DFT results

[r2SCAN+rVV10] bare (0001) face of ruthenium, reaction RuO4 → RuO4* (between the inhibitors) at a full inhibitor layer of butanal (bound by butanal → C4H7O* + ½ H2; 3.8 per nm²), in-plane cell area 1.57 nm² (remark: not checked against measurements; the inhibitors move aside, over an unknown barrier; the top may be a constrained point on the way into the layer): transition-state energy (relative to the separated reactants) = -0.60 eV
[HSE06-D3(BJ)//r2SCAN+rVV10] amorphous HfO₂ with 6.7 OH/nm², reaction Hf(NEtMe)4 → HfC12H32N4(H)* (in which the surface's O-H bond parts, with what it took from the surface in brackets; Hf(NEtMe)4 = tetrakis(ethylmethylamido)hafnium) at a full inhibitor layer of acetylacetone (enol) (bound by Hacac + OH* → C5H7O2* + H2O; 3.3 per nm²), in-plane cell area 1.19 nm² (remark: not checked against measurements; one patch of a glass that a learned potential made): transition-state energy (relative to the separated reactants) = 0.72 eV, shift of the transition-state energy by the inhibitor (inhibited less uninhibited surface, each at its best site) = 2.48 eV